Simulation summary

Q: What does r²SCAN give for Ag2Cr3TaS8 (R-3m, No. 166)?
A: The magnetic moment per atom is 0.00 μB/atom.

Q: What does r2SCAN+rVV10 give for Ta2Cr (P42/mnm)?
A: The magnetic moment per atom is 0.07 μB/atom.

Q: What does r²SCAN give for NdAu2Ge2 (I4/mmm, No. 139) (remark: 4f moments left out)?
A: The magnetic moment per atom is 0.00 μB/atom.

Task: estimate the vdW-DF-cx result for Ba2PtZn (P6_3/mmc, No. 194).
Answer: magnetic moment per atom 0.00 μB/atom

Q: What does r²SCAN give for Fe4Ni5Zn (C2/m, No. 12)?
A: The magnetic moment per atom is 1.47 μB/atom.

Task: estimate the r2SCANh result for Ca8Ti15GeO40 (Cm).
Answer: magnetic moment per atom 0.00 μB/atom

Q: What does r²SCAN give for CaCu2Sn2 (C2/m, No. 12)?
A: The magnetic moment per atom is 0.00 μB/atom.

Task: estimate the rev-vdW-DF2 result for Si24TeSe47 (P1, No. 1).
Answer: magnetic moment per atom 0.00 μB/atom

Q: What does r2SCAN+rVV10 give for Sc2Zr3N4 (P-3m1) (remark: the magnetic order is undecided)?
A: The magnetic moment per atom is 0.05 μB/atom.

Task: estimate the r2SCAN+rVV10 result for Ag2MgGeO4 (Pc, No. 7).
Answer: magnetic moment per atom 0.00 μB/atom

Task: estimate the r²SCAN result for LaAgPb (P63mc).
Answer: magnetic moment per atom 0.00 μB/atom

Q: What does HSE06 give for LiNb2O5 (Cmcm, No. 63)?
A: The magnetic moment per atom is 0.00 μB/atom.

Task: estimate the HSE06 result for Ba8Sr7Bi8CdIn8O48 (P1, No. 1).
Answer: magnetic moment per atom 0.00 μB/atom

Q: What does r²SCAN give for ScZn11Al (C2/m, No. 12)?
A: The magnetic moment per atom is 0.00 μB/atom.

Task: estimate the r²SCAN result for Ca2Ga2O2Se3 (P-3m1, No. 164).
Answer: magnetic moment per atom 0.00 μB/atom

Task: estimate the r2SCAN+rVV10 result for TiS2 (R3m, No. 160).
Answer: magnetic moment per atom 0.00 μB/atom

Task: estimate the r²SCAN result for CsWBr6 (I-4m2, No. 119) (remark: the magnetic order is undecided).
Answer: magnetic moment per atom 0.12 μB/atom

Q: What does r2SCAN+rVV10 give for Ba3ZnO4 (R-3c, No. 167)?
A: The magnetic moment per atom is 0.00 μB/atom.

Task: estimate the r2SCAN+rVV10 result for In2SnBi (P4mm, No. 99).
Answer: magnetic moment per atom 0.00 μB/atom

Task: estimate the r²SCAN result for Y2Si3O3N4 (P21).
Answer: magnetic moment per atom 0.00 μB/atom

Task: estimate the r²SCAN result for Hf3Nb2B6 (Cmmm, No. 65).
Answer: magnetic moment per atom 0.00 μB/atom

Q: What does PBE0 give for KSr7Mg16O24 (Cm, No. 8) (remark: the magnetic order is undecided)?
A: The magnetic moment per atom is 0.02 μB/atom.

Task: estimate the HSE06 result for Al4SnO7 (Pmn2_1, No. 31).
Answer: magnetic moment per atom 0.00 μB/atom

Q: What does r²SCAN give for LiHf3N4 (I4/mmm, No. 139)?
A: The magnetic moment per atom is 0.00 μB/atom.

Q: What does r²SCAN give for antiperovskite La3AlN (Pm-3m)?
A: The magnetic moment per atom is 0.00 μB/atom.

Q: What does r2SCAN+rVV10 give for Ca2Cu (Pnma, No. 62)?
A: The magnetic moment per atom is 0.00 μB/atom.

Q: What does r²SCAN give for Li4F3 (R-3m, No. 166)?
A: The magnetic moment per atom is 0.00 μB/atom.

Q: What does r²SCAN give for La4AuGe3 (Pmm2) (remark: the magnetic order is undecided)?
A: The magnetic moment per atom is 0.07 μB/atom.

Task: estimate the r²SCAN result for Zr6PtGa (Pm-3) (remark: the magnetic order is undecided).
Answer: magnetic moment per atom 0.06 μB/atom

Q: What does r2SCANh give for BaMg17Zn18Se18S18 (P3m1, No. 156)?
A: The magnetic moment per atom is 0.00 μB/atom.

Q: What does HSEsol give for Bi12In20TeSe47 (P1, No. 1)?
A: The magnetic moment per atom is 0.00 μB/atom.

Q: What does HSE06 give for YAsO3 (Pnma)?
A: The magnetic moment per atom is 0.00 μB/atom.